Computed values

MoSSe in P-3m1
functional: r²SCAN+rVV10
remark: doubtful: it includes the strain energy of another functional's geometry
formation energy per atom: -0.89 eV per atom